First-principles data

ordered W0.5Mo0.5N (#12) was studied in vdW-DF-cx (remark: doubtful: it includes the strain energy of another functional's geometry), where its energy of formation equals -0.7 eV/atom.
Within DFT (LDA), As4Ga3In2P (#160) is found to have an energy of formation of -0.3 eV/atom.
Within DFT-PBE, Co2MgO3 (#156) is found to have an energy of formation of -1.3 eV/atom.
As measured, SrHfO3 (monoclinic) has a formation enthalpy of -1783.6 kJ/mol (298 K). Within DFT-PBE, cubic SrHfO3 (Pm-3m) is found to have an energy of formation of -3.4 eV/atom.
Within rev-vdW-DF2, MoSnTe4 (#10) is found to have an energy of formation of -0.1 eV/atom.
ordered WS0.5Se1.5 (#164) was studied in PBE+D3(BJ), where its energy of formation equals -0.6 eV/atom.
Within DFT-PBE, MoGa7 (Fm-3m) (remark: doubtful: it includes the strain energy of another functional's geometry) is found to have an energy of formation of 0.1 eV/atom.
ordered W0.25Mo0.75Te2 (#25) was studied in DFT (LDA) (remark: doubtful: it includes the strain energy of another functional's geometry), where its energy of formation equals -0.2 eV/atom.
SSeV (#187) was studied in SevenNet-l3i5 (machine-learned potential) (remark: doubtful: it includes the strain energy of another functional's geometry), where its energy of formation equals -0.8 eV/atom.
Within DFT-PBE, C2TaTi (#10) is found to have an energy of formation of -0.8 eV/atom.
Bi2O6TiZn (#38) was studied in SevenNet-0 (machine-learned potential), where its energy of formation equals -1.8 eV/atom.
Within AM05, Al3PSb2 (#156) (remark: doubtful: it includes the strain energy of another functional's geometry) is found to have an energy of formation of -0.2 eV/atom.
PbVNAs (P3m1) was studied in DFT-PBEsol (remark: doubtful: it includes the strain energy of another functional's geometry), where its energy of formation equals -0.2 eV/atom.
AlGa3PAs3 (Pm) was studied in PBE+SOC (remark: doubtful: it includes the strain energy of another functional's geometry), where its energy of formation equals -0.4 eV/atom.
Within PBEsol+D3(BJ), PbGeS3 (Cm) (remark: doubtful: it includes the strain energy of another functional's geometry) is found to have an energy of formation of -0.4 eV/atom.
Within DFT-PBEsol, ordered MgS0.5Se0.5 (#156) is found to have an energy of formation of -1.3 eV/atom.
Within DFT-PBE, Al2O6SnSr (#123) (remark: doubtful: it includes the strain energy of another functional's geometry) is found to have an energy of formation of -2.2 eV/atom.
NaFeMo2O8 (C2/c) was studied in PBE+U, where its energy of formation equals -2.0 eV/atom.
Within DFT-PBE, BaHf2O6Pb (#123) is found to have an energy of formation of -3.0 eV/atom.
Within DFT (LDA), Cd2Hg2SSeTe2 (#25) is found to have an energy of formation of -0.3 eV/atom.
Mg3V5Fe (C2) was studied in DFT-PBE, where its energy of formation equals 0.5 eV/atom.
B2InP3 (#146) was studied in DFT-PBE, where its energy of formation equals 0.1 eV/atom.
Within SevenNet-0 (machine-learned potential), Pd5AuSn2 (Amm2) is found to have an energy of formation of -0.4 eV/atom.
B2NP (P-6m2) was studied in SCAN (remark: doubtful: it includes the strain energy of another functional's geometry), where its energy of formation equals 0.1 eV/atom.
Hg5Mg3S7Se (#156) was studied in optB88-vdW (remark: doubtful: it includes the strain energy of another functional's geometry), where its energy of formation equals -0.7 eV/atom.
AlGa4InSb6 (#156) was studied in MACE-MPA-0 (machine-learned potential), where its energy of formation equals -0.2 eV/atom.
Cr3Si-type Nb3Rh was studied in DFT-PBEsol, where its energy of formation equals -0.3 eV/atom.
GeO8Ti3 (#10) was studied in DFT-PBE, where its energy of formation equals -2.7 eV/atom.
Within DFT-PBE, C7GeSnV7 (#156) (remark: doubtful: it includes the strain energy of another functional's geometry) is found to have an energy of formation of 0.2 eV/atom.
Within PET-OMat-S (machine-learned potential), Rh4ScY3 (#229) is found to have an energy of formation of -0.9 eV/atom.
ordered Hf0.5Zr0.5O2 (#115) was studied in DFT (r2SCAN) (remark: doubtful: it includes the strain energy of another functional's geometry), where its energy of formation equals -3.8 eV/atom.
ClInLiP (#187) was studied in RPBE (remark: doubtful: it includes the strain energy of another functional's geometry), where its energy of formation equals -0.4 eV/atom.